Computed values

When YHfFe10 (Pmmm) is calculated with DFT-r2SCAN, the (ρλ)_max (worst transport axis) is 20.0 ×10⁻¹⁶ Ω m² and the degree of transport spin polarisation is 45 %.
When TiOsGe (No. 46) is calculated with DFT-r2SCAN, the (ρλ)_max (worst transport axis) is 79.1 ×10⁻¹⁶ Ω m².
When V8Pt (I4/mmm) is calculated with DFT-r2SCAN, the (ρλ)_max (worst transport axis) is 11.4 ×10⁻¹⁶ Ω m².
We ran DFT-r2SCAN on Y₂Ru₂Sn (No. 15) and found that its (ρλ)_max (worst transport axis) is 65.3 ×10⁻¹⁶ Ω m².
When CaAg₃ (No. 59) is calculated with DFT-r2SCAN, the (ρλ)_max (worst transport axis) is 15.1 ×10⁻¹⁶ Ω m².
We ran DFT-r2SCAN on Sr₂PdPt₂ (No. 15) and found that its (ρλ)_max (worst transport axis) is 44.0 ×10⁻¹⁶ Ω m².
When SrAu₃Si₂ (No. 12) is calculated with DFT-r2SCAN, the (ρλ)_max (worst transport axis) is 33.1 ×10⁻¹⁶ Ω m².
We ran DFT-r2SCAN on Y₂CoPdGe₄ (No. 38) and found that its (ρλ)_max (worst transport axis) is 38.0 ×10⁻¹⁶ Ω m².
When La₃AuZn₂ (No. 123) is calculated with DFT-r2SCAN, the (ρλ)_max (worst transport axis) is 22.0 ×10⁻¹⁶ Ω m².
We ran DFT-r2SCAN on Ti₃MnAl₃Ge₂ (No. 189) and found that its (ρλ)_max (worst transport axis) is 49.8 ×10⁻¹⁶ Ω m².
When V₂FeNiIr₂Al₂ (No. 115) is calculated with DFT-r2SCAN, the (ρλ)_max (worst transport axis) is 22.0 ×10⁻¹⁶ Ω m² and the degree of transport spin polarisation is 3 %.
We ran DFT-r2SCAN on Ba₂Rh₂Sn₂N (No. 12) and found that its (ρλ)_max (worst transport axis) is 40.9 ×10⁻¹⁶ Ω m².
We ran DFT-r2SCAN on Sr3Ca5 (Cmmm) and found that its (ρλ)_max (worst transport axis) is 23.2 ×10⁻¹⁶ Ω m² and its degree of transport spin polarisation is 4 %.
When LaCeNi2Ge4 (Amm2) is calculated with DFT-r2SCAN, the (ρλ)_max (worst transport axis) is 27.7 ×10⁻¹⁶ Ω m².
When TaNbSi₂As₂ (No. 99) is calculated with DFT-r2SCAN, the (ρλ)_max (worst transport axis) is 38.5 ×10⁻¹⁶ Ω m².
We ran DFT-r2SCAN on Ca₂IrGa₁₂ (No. 123) and found that its (ρλ)_max (worst transport axis) is 48.0 ×10⁻¹⁶ Ω m².